formula; space group; system; functional; remark; result
bare WC(0001), ending in W; -; ordered monolayer of the thiol C12H26S (R-SH → RS* + ½ H2, R = dodecyl), areal density 4.55 nm⁻², 1-molecule supercell; BEEF-vdW on rev-vdW-DF2 geometries; not checked against measurements; "reaction energy per molecule relative to the uncoated surface and gas-phase molecules (negative = favorable) -2.75 eV; work function of the surface without the monolayer 5.09 eV"
amorphous In-Ga-O with In:Ga = 1:5; -; O atom (neighbours Ga at 1.82 Å (which has 4 O), Ga at 1.92 Å (5 O), Ga at 2.02 Å (5 O)), non-defective cell, melt-quench realization 8, spectrum broadened by 1 eV, photon energies calibrated using the experimental ZnO peak; r²SCAN with a full core hole; "not checked against measurements; a learned potential made the glass"; "X-ray absorption cross-section σ at O K-edge peak 1 of 3 1.27 Mb; X-ray absorption cross-section σ at the 2nd of 3 O K-edge peaks 0.72 Mb; photoabsorption cross-section σ at the 3rd of 3 O K-edge peaks 0.45 Mb"
gaseous Sc(SMe)3; -; name: tris(methanethiolato)scandium; r²SCAN-D4//ωB97X-D3(BJ); not checked against measurements; "vertical IE 8.20 eV; adiabatic ionisation energy to the rearranged cation 7.81 eV; EA_vert 0.79 eV; adiabatic electron affinity 1.12 eV; anion VDE 1.21 eV"
zinc blende gallium monoarsenide; -; substitutional iridium on the gallium site, charge +1, spin 1/2, about C3v symmetry, nucleus: Ga with 4 As at 2.44 to 2.48 Å, 4.08 Å from the atom with the most spin, mean of 3 alike; r²SCAN on HSE06 geometries; sensitive to the k-mesh; Voronoi atomic spin population ρ 0.034 electrons
fluorinated α-Al2O3(0001), with 10.2 F per nm²; -; ligand transfer F* + BCl3 → Cl* + BFCl2, which hands Cl to a top Al atom (originally bonded to 2 O and 2 F), 1.37 nm² cell; r²SCAN+rVV10; the starting site has a lower form; "zero-point vibrational energy correction to the barrier from the adsorbed state -0.01 eV; zero-point correction to the apparent activation barrier, measured from the separated reactants 0.01 eV; change in zero-point energy on adsorption, before reaction 0.02 eV; ZPVE correction to ΔE_rxn (separated products relative to separated reactants) 0.01 eV"
amorphous Ga-Zn-O with Ga:Zn = 1:5; -; Zn atom (bonded to 4 O at 1.96 to 2.01 Å) (the higher in coupling of 2 such), sample 7, generated by quenching, no defect introduced; r²SCAN with semicore states; "such values missed their lab check; a learned potential made the glass"; ⁶⁷Zn quadrupolar coupling constant C_Q 20.7 MHz
Ru(0001), with a quarter layer of O in hcp hollows (2×2); -; band of the rock of CH3 bonded to Pt (6 modes per cell) at the reacting site after the step Pt(MeCp)Me3 → C9H15Pt* + H* (Pt(MeCp)Me3 dissociates at a C-H bond of the ring's methyl), 1.0 nm² cell; rev-vdW-DF2; "not checked against measurements; the product may have lower forms"; infrared intensity per cell for polarization perpendicular to the surface 10 km/mol
second transition state in the aqueous cleavage of the Si-O bond of Si(OH)3-OH by H3PO4; -; "6 further explicit waters, etchant at 1 mol/L, associative path; at this point: H transfer"; ωB97M-V/SMD//B3LYP-D4; -; "Wiberg bond order between the central Si and the leaving O 0.48; intrinsic atomic orbital partial charge on the central silicon atom 1.88 e; IAO charge on the leaving O -0.79 e"
wurtzite GaN; P63mc; As on N's site next to P on N's site, charge +1, C1 symmetry, atom: the defect's P, with 4 Ga as neighbours; r2SCAN; -; "ωE (stiffest axis, all other atoms clamped) 440 1/cm; ν̃_E (intermediate-stiffness axis, all other atoms fixed) 429 1/cm; lowest vibrational wavenumber from the single-atom partial Hessian (all other atoms frozen) 354 1/cm"
diffusion of the interstitial O along the Σ7 (321)[-111] symmetric tilt grain boundary in CsCl-type NiAl; -; -; r2SCAN; "not checked against measurements; some host atoms leave their sites in the lowest form"; "migration barrier along [-111] 0.48 eV; migration barrier along [1-45] 1.54 eV; lowest activation energy for migration along the boundary minus that in the bulk 0.42 eV; migration barrier in the easiest direction minus the bulk's, plus the segregation energy -1.13 eV"
bare Rh(111); -; ordered monolayer of the thiol C11H24S (R-SH → RS* + ½ H2, R = undecyl), 5.36 molecules per nm², 1 per cell; rev-vdW-DF2; this kind of calculation missed its lab check; film thickness from the topmost atom of the uncoated substrate to the topmost atom of the monolayer, ignoring hydrogen 16.0 Å
hexagonal MoC (molybdenum monocarbide); P-6m2, no. 187; substitutional gallium on the carbon site; r2SCAN; not checked against measurements; solution energy of Ga relative to bulk Ga and diamond 4.93 eV
InGaZnO4 in the amorphous state; -; "In atom (with a share of the trapped electrons; neighbours O at 2.07, 2.20, 2.24 and 2.31 Å; H at 2.30 Å; nearest metal In at 2.80 Å; 1.95 Å from the defect) at an O vacancy with one H 2.3 Å away (charge -1; as H on metal; the missing O was bonded to 3 In and 1 Ga; the metals nearest to the vacant site are In at 1.9 Å, In at 1.9 Å, Ga at 2.1 Å, In at 2.6 Å and Ga at 3.6 Å)"; r2SCAN; "such values missed their lab check, which had only other elements; a learned potential made the glass; it may ionize in a larger cell; metals trap two of the electrons, and in HSE06 such forms are almost never as stable as charge +1"; "QCC C_Q for In-115 -283 MHz; EFG asymmetry parameter η 0.22"
hydroxylated α-cristobalite SiO2(101) (single silanols, 4.9 OH/nm²); -; "reaction O-WF5* + MeOH → O-WF4(OMe)* + HF (co-reactant's ligand exchange; following O-H* + WF6 → O-WF5* + HF; the grafted W is bonded to one O of the surface), calculated in a cell of 1.63 square nanometers"; RPBE//r²SCAN+rVV10; r2SCAN+rVV10 missed its lab check on barriers; "barrier height ΔE‡ referenced to the adsorbed reactant state 1.55 eV; transition-state energy relative to the separated reactants 1.14 eV; reverse barrier from the adsorbed products 1.23 eV"
N diffusion along the Σ5 (001) twist grain boundary in bcc Mo; -; -; RPBE; the same calculation in r2SCAN missed its lab check; E_seg relative to the most stable bulk Mo site (negative = bound) -2.43 eV
Si(100)(2×1) with 0.5 ML OH and 0.5 ML H paired on each dimer, with OH confined to one side of the row; -; "S atom (in COS; bonded to C) of reacted COS (inserted into a surface Si-Si bond), areal coverage of 0.85 per square nanometer"; r²SCAN ΔSCF on r²SCAN+rVV10 geometries; "not checked against measurements; the surface is metastable, as it has a lower form; other products may be lower"; S 2p3/2 CLS in the initial-state approximation, relative to S bonded to C in isolated COS molecules -1.46 eV